Calculated properties

Compound	System	Method	Remark	Result
bilayer GaSe-structure In2SeTe in AbbA CbbC stacking with Se faces meeting at the interface (Te-In-In-Se below, Se-In-In-Te above)	site order: bottom to top, uppercase = anion	DFT (LDA)	not checked against measurements	energy relative to AbbA BaaB stacking -23.73 meV per unit cell; interlayer spacing between the facing atomic planes 2.631 Å; interlayer shear mode of rigid layers 18.9 cm-1; interlayer breathing mode of rigid layers 23.7 cm-1
bilayer GaSe-structure Ga2SeTe in AbbA CbbC stacking with Se faces meeting at the interface (Te-Ga-Ga-Se below, Se-Ga-Ga-Te above)	site order: bottom to top, uppercase = anion	r²SCAN+rVV10	not checked against measurements	energy relative to AbbA BaaB stacking -4.87 meV per unit cell; interlayer spacing between the facing atomic planes 3.172 Å; interlayer shear mode of rigid layers 14.3 cm-1; interlayer breathing mode of rigid layers 22.1 cm-1
antiparallel bilayer of GaSe-type AlS on GaS in AbbA CbbC stacking	site order bottom to top, uppercase = anion, coherently strained layers	rev-vdW-DF2	not checked against measurements	energy relative to AbbA BaaB stacking 0.84 meV per unit cell; interlayer spacing between the facing atomic planes 3.146 Å; electrostatic potential step (vacuum above minus below) 43.4 mV; interlayer shear mode of rigid layers 18.2 cm-1; interlayer breathing mode of rigid layers 34.2 cm-1
bilayer of GaSe-type In2SSe (S-In-In-Se from the bottom) on InSe in AbbA CbbC stacking	site order bottom to top, uppercase = anion, coherently strained layers	rev-vdW-DF2	not checked against measurements; sensitive to the choice of valence shells	energy relative to AbbA BaaB stacking -7.76 meV per unit cell; interlayer spacing between the facing atomic planes 2.889 Å